DFT results

[DFT-r2SCAN] Mg3Al3B10O (space group R3m), spin-orbit: if heavy: resistivity at 300 K of a square wire 8 nm wide in r2SCAN, with any correction for spin-orbit coupling = 7.7 μΩ cm
[DFT-r2SCAN] MgCoGa4 (space group Pmma), spin-orbit: if heavy: resistivity at 300 K of a square wire 8 nm wide in r2SCAN, with any correction for spin-orbit coupling = 25.4 μΩ cm
[DFT-r2SCAN] TcSi (space group P-6m2), spin-orbit: if heavy: resistivity at 300 K of a square wire 8 nm wide in r2SCAN, with any correction for spin-orbit coupling = 21.1 μΩ cm
[DFT-r2SCAN] Nb2AlC MAX phase (space group P63/mmc), spin-orbit: if heavy: resistivity at 300 K of a square wire 8 nm wide in r2SCAN, with any correction for spin-orbit coupling = 20.5 μΩ cm
[DFT-r2SCAN] Sc2GaSi (space group P21/m): resistivity at 300 K of a square wire 8 nm wide in r2SCAN, with any correction for spin-orbit coupling = 18.3 μΩ cm, Drude lifetime of the electrons at 300 K in r2SCAN, with any correction for spin-orbit coupling = 14.5 fs, phonon-limited resistivity at 77 K by Ziman's formula in r2SCAN, with any correction for spin-orbit coupling = 2.78 μΩ cm, plasma energy in r2SCAN, with any correction for spin-orbit coupling = 3.61 eV, rise of the phonon-limited resistivity with temperature at 300 K in r2SCAN, with any correction for spin-orbit coupling = 0.388 % per K, ratio of the highest to the lowest resistivity by direction = 5.45
[DFT-r2SCAN] Sc4MgB4ON2 (space group P-3m1), spin-orbit: if heavy: resistivity at 300 K of a square wire 8 nm wide in r2SCAN, with any correction for spin-orbit coupling = 28.2 μΩ cm
[DFT-r2SCAN] Li2PdSi (space group F-43m), spin-orbit: if heavy: resistivity at 300 K of a square wire 8 nm wide in r2SCAN, with any correction for spin-orbit coupling = 19.2 μΩ cm
[DFT-r2SCAN] Ti3SiN2 (space group P63/mmc), spin-orbit: if heavy: resistivity at 300 K of a square wire 8 nm wide in r2SCAN, with any correction for spin-orbit coupling = 65.4 μΩ cm
[DFT-r2SCAN] Mg2TiAlB8 (space group P6/mmm), spin-orbit: if heavy: resistivity at 300 K of a square wire 8 nm wide in r2SCAN, with any correction for spin-orbit coupling = 17.0 μΩ cm
[DFT-r2SCAN] Cu7Al (space group Fm-3m): resistivity at 300 K of a square wire 8 nm wide in r2SCAN, with any correction for spin-orbit coupling = 13.3 μΩ cm, Drude lifetime of the electrons at 300 K in r2SCAN, with any correction for spin-orbit coupling = 22.3 fs, phonon-limited resistivity at 77 K by Ziman's formula in r2SCAN, with any correction for spin-orbit coupling = 0.52 μΩ cm, plasma energy in r2SCAN, with any correction for spin-orbit coupling = 7.89 eV, rise of the phonon-limited resistivity with temperature at 300 K in r2SCAN, with any correction for spin-orbit coupling = 0.367 % per K, ratio of the highest to the lowest resistivity by direction in r2SCAN, with any correction for spin-orbit coupling = 1.00
[DFT-r2SCAN] ScBeSi (space group P63/mmc), spin-orbit: if heavy: resistivity at 300 K of a square wire 8 nm wide in r2SCAN, with any correction for spin-orbit coupling = 25.5 μΩ cm
[DFT-r2SCAN] Ti2CH2 (space group P-3m1): resistivity at 300 K of a square wire 8 nm wide in r2SCAN, with any correction for spin-orbit coupling = 37.1 μΩ cm, Drude lifetime of the electrons at 300 K in r2SCAN, with any correction for spin-orbit coupling = 31.6 fs, phonon-limited resistivity at 77 K by Ziman's formula = 0.88 μΩ cm, plasma energy in r2SCAN, with any correction for spin-orbit coupling = 3.46 eV, rise of the phonon-limited resistivity with temperature at 300 K in r2SCAN, with any correction for spin-orbit coupling = 0.482 % per K, ratio of the highest to the lowest resistivity by direction in r2SCAN, with any correction for spin-orbit coupling = 1.01
[DFT-r2SCAN] YCo2Si2 (space group I4/mmm), spin-orbit: if heavy: resistivity at 300 K of a square wire 8 nm wide in r2SCAN, with any correction for spin-orbit coupling = 17.4 μΩ cm
[DFT-r2SCAN] ScMgB4 (space group Pmma), spin-orbit: if heavy: resistivity at 300 K of a square wire 8 nm wide in r2SCAN, with any correction for spin-orbit coupling = 18.7 μΩ cm
[DFT-r2SCAN] Sc3TiB8 (space group Fmmm): resistivity at 300 K of a square wire 8 nm wide in r2SCAN, with any correction for spin-orbit coupling = 22.9 μΩ cm, Drude lifetime of the electrons at 300 K in r2SCAN, with any correction for spin-orbit coupling = 20.9 fs, phonon-limited resistivity at 77 K by Ziman's formula in r2SCAN, with any correction for spin-orbit coupling = 0.27 μΩ cm, plasma energy in r2SCAN, with any correction for spin-orbit coupling = 4.82 eV, rise of the phonon-limited resistivity with temperature at 300 K = 0.555 % per K, ratio of the highest to the lowest resistivity by direction in r2SCAN, with any correction for spin-orbit coupling = 1.15
[DFT-r2SCAN] MoSi2-type Zr2Pd (space group I4/mmm), spin-orbit: if heavy: resistivity at 300 K of a square wire 8 nm wide in r2SCAN, with any correction for spin-orbit coupling = 35.9 μΩ cm
[DFT-r2SCAN] LiCuBe6Al (space group R3m): resistivity at 300 K of a square wire 8 nm wide in r2SCAN, with any correction for spin-orbit coupling = 33.6 μΩ cm, Drude lifetime of the electrons at 300 K in r2SCAN, with any correction for spin-orbit coupling = 17.4 fs, phonon-limited resistivity at 77 K by Ziman's formula in r2SCAN, with any correction for spin-orbit coupling = 0.81 μΩ cm, plasma energy in r2SCAN, with any correction for spin-orbit coupling = 4.13 eV, rise of the phonon-limited resistivity with temperature at 300 K = 0.521 % per K, ratio of the highest to the lowest resistivity by direction in r2SCAN, with any correction for spin-orbit coupling = 1.39
[DFT-r2SCAN] Ca2Cu (space group Pnma): resistivity at 300 K of a square wire 8 nm wide in r2SCAN, with any correction for spin-orbit coupling = 31.3 μΩ cm, Drude lifetime of the electrons at 300 K in r2SCAN, with any correction for spin-orbit coupling = 24.2 fs, phonon-limited resistivity at 77 K by Ziman's formula in r2SCAN, with any correction for spin-orbit coupling = 3.22 μΩ cm, plasma energy in r2SCAN, with any correction for spin-orbit coupling = 3.48 eV, rise of the phonon-limited resistivity with temperature at 300 K in r2SCAN, with any correction for spin-orbit coupling = 0.349 % per K, ratio of the highest to the lowest resistivity by direction in r2SCAN, with any correction for spin-orbit coupling = 1.22
[DFT-r2SCAN] NiAlSi (space group P4/nmm), spin-orbit: if heavy: resistivity at 300 K of a square wire 8 nm wide in r2SCAN, with any correction for spin-orbit coupling = 18.9 μΩ cm
[DFT-r2SCAN] CrB-type CaSi, spin-orbit: if heavy: resistivity at 300 K of a square wire 8 nm wide in r2SCAN, with any correction for spin-orbit coupling = 42.4 μΩ cm, product of density and phonon-limited resistivity at 300 K = 88.4 μΩ cm g/cm³
[DFT-r2SCAN] LiNiGa2 (space group Fm-3m), spin-orbit: if heavy: resistivity at 300 K of a square wire 8 nm wide in r2SCAN, with any correction for spin-orbit coupling = 17.1 μΩ cm
[DFT-r2SCAN] Sc2GaAl5 (space group Pmmm): resistivity at 300 K of a square wire 8 nm wide in r2SCAN, with any correction for spin-orbit coupling = 25.2 μΩ cm, Drude lifetime of the electrons at 300 K in r2SCAN, with any correction for spin-orbit coupling = 19.1 fs, phonon-limited resistivity at 77 K by Ziman's formula = 0.66 μΩ cm, plasma energy in r2SCAN, with any correction for spin-orbit coupling = 5.83 eV, rise of the phonon-limited resistivity with temperature at 300 K in r2SCAN, with any correction for spin-orbit coupling = 0.402 % per K, ratio of the highest to the lowest resistivity by direction in r2SCAN, with any correction for spin-orbit coupling = 1.13
[DFT-r2SCAN] Fe4Co4GaAl4Si3 (space group P-43m), spin-orbit: if heavy: resistivity at 300 K of a square wire 8 nm wide in r2SCAN, with any correction for spin-orbit coupling = 29.7 μΩ cm
[DFT-r2SCAN] Be12BC5 (space group P-3m1), spin-orbit: if heavy: resistivity at 300 K of a square wire 8 nm wide in r2SCAN, with any correction for spin-orbit coupling = 45.4 μΩ cm